At the PBE0 level, GaAlAsSb (P3m1) shows a computed gap between filled and empty levels of 1.174 eV.
According to r2SCAN+rVV10, the (11-20) facet of MgY2CoO6 (R-3) (d_slab = 5.4 Å) has a largest spin moment on one atom of 2.119 μB.
According to DFT-PBEsol, NbNi2Al5 (I4/mmm) has a bulk modulus of 146 GPa.
At the HISS level, Rh3Pt (Pm-3m) shows a density of states within about 0.4 eV of the Fermi level of 0.945 states/eV per atom.
According to DFT-r2SCAN, a neutral La vacancy (VLa) in CsCl-type LaTl (La-rich case, periodic cell with 32 atoms) has a formation energy of 1.64 eV.
At the DFT-r2SCAN level, Al on the Co site (AlCo) in Nb2CoSi2 (C2/m) (substituted fraction x = 1/6) shows a lattice constant a of 9.702 Å, a lattice constant b of 3.674 Å, a lattice constant c of 9.105 Å, a mean distance from the doped site to its 4 nearest neighbours of 2.396 Å and a change in volume per atom of 1.244 %.
According to DFT-r2SCAN, In substituting for Ag (next to 5 Ag and 7 Au) in Au7Ag5 (C2/m) (1 in 15) has a substitution energy of -0.33 eV.
According to DFT-r2SCAN, Bi on the Sn site (BiSn) in SnGeSi4 (I-4m2) (substituted fraction x = 1/5) has a computed widest gap near the Fermi level of 0.450 eV and a computed gap between filled and empty levels of 0.000 eV.
According to BEEF-vdW, Ti3Co2Cu (P-3m1) has a net magnetic moment of 0.16 μB/atom.
At the SevenNet-0 (machine-learned potential) level, the (100) facet of CrAu8Ag2 (P-1) (d_slab = 9.8 Å) (remark: not the ground state) shows a surface energy of 0.80 J/m2.
According to r2SCAN+SOC, Hf on the Ta site (HfTa) (next to 4 Ga, 8 Ta and 3 Zr) in ZrTa3Ga2 (Fmm2) (substituted fraction x = 1/18) has a density of states within about 0.4 eV of the Fermi level of 0.456 states/eV per atom.
According to r2SCAN+rVV10, the (001) surface of NaFeGe2O6 (C2/c) (10.5 Å film) (remark: not the ground state) has an electron affinity of 6.15 eV.
According to rev-vdW-DF2, O substituting for N (next to 5 Hf and 1 Ti) in Hf2TiN2 (C2/m) (1 in 12) has a density of states within about 0.4 eV of the Fermi level of 0.448 states/eV per atom.
According to DFT-HSE06, the (100) facet of YZnNiGe2 (I-4m2) (d_slab = 8.0 Å) has a computed band gap of 0.00 eV.
According to optB88-vdW, the (010) facet of La3In2Ga2 (C2/m) (d_slab = 6.2 Å) has a work function of 3.39 eV.
According to DFT-r2SCAN, Cu2Cr3AsS8 (R-3m) has a density of states within about 0.4 eV of the Fermi level of 0.374 states/eV per atom, a spin polarisation near the Fermi level of 32.16 % and a largest spin moment on one atom of 2.785 μB.